Computed values

At the PET-MAD-S 1.6 (machine-learned potential) level, the point defect Cd_Ge (site 1 of 2) in germanium disulphide in Fdd2 (substituted fraction x = 1/12) shows a substitutional energy of 1.33 eV.
According to DFT (PBEsol), Ga substituting for Zn in Zr4ZnInC2 in P-6m2 (1 in 4) has a substitutional energy of -1.01 eV.
According to BEEF-vdW, the point defect Bi_W (site 1 of 2) in MoW2TaP4 in P3m1 (substituted fraction x = 1/8) (remark: doubtful: it includes the strain energy of another functional's geometry) has a substitutional energy of 5.07 eV.
At the MACE-MPA-0 (machine-learned potential) level, the point defect Ge_Al in Al2CdTe4 in P-42m (substituted fraction x = 1/8) shows a substitutional energy of 1.35 eV.
According to PET-OMat-S (machine-learned potential), the point defect Sn_Al (next to 2 Al, 4 B and 8 Fe) in Al3Fe4B2 in P4/mmm (substituted fraction x = 1/12) has a substitutional energy of 3.18 eV.
At the r2SCAN meta-GGA level, the point defect Ni_Pt (site 1 of 4) in Pt9Ti2Ge in P4/mmm (substituted fraction x = 1/18) shows a substitutional energy of 0.12 eV.
At the MS1 level, the point defect Fe_Ir in CoIrSr2Si2 in P-4m2 (substituted fraction x = 1/4) (remark: doubtful: it includes the strain energy of another functional's geometry) shows a substitutional energy of 1.45 eV.
According to mBEEF, the point defect Zn_In in InSrP in P3m1 (substituted fraction x = 1/9) (remark: doubtful: it includes the strain energy of another functional's geometry) has a substitutional energy of 0.67 eV.
At the HSE06 hybrid DFT level, Ti substituting for Ca in CaMgY2Au4 in R-3m (1 in 4) (remark: doubtful: it includes the strain energy of another functional's geometry) shows a substitutional energy of 0.89 eV.
According to r2SCAN meta-GGA, the point defect N_O (next to 4 Sr) in Ru2Sr2O7 in I41/amd (substituted fraction x = 1/28) (remark: doubtful) has a substitutional energy of 5.34 eV.
According to rMS-RPBEl, Tl substituting for Ge in GeAs2Te4 in R-3m (1 in 4) (remark: doubtful: it includes the strain energy of another functional's geometry) has a substitutional energy of 0.26 eV.
According to DFT-LDA, the point defect Ga_Mg in Cu2MgSiS4 in Pmn21 (substituted fraction x = 1/4) (remark: doubtful: it includes the strain energy of another functional's geometry) has a substitutional energy of 2.35 eV.
At the SevenNet-0 (machine-learned potential) level, S substituting for O (site 4 of 4) in La3InO6 in Cmc21 (1 in 24) shows a substitutional energy of 2.51 eV.
At the HSE06 hybrid DFT level, the point defect Bi_Te in In4TeS3 in Pm (substituted fraction x = 1/4) (remark: doubtful: it includes the strain energy of another functional's geometry) shows a substitutional energy of 1.99 eV.
At the DFT (PBEsol) level, the point defect Pt_Pd (next to 6 Sn and 3 Y) in SnPdY in P31m (substituted fraction x = 1/9) shows a substitutional energy of -0.34 eV.
According to HSE06 hybrid DFT, the point defect Ag_Ti in L12 Ir3Ti in Pm-3m (substituted fraction x = 1/8) has a substitutional energy of 5.97 eV.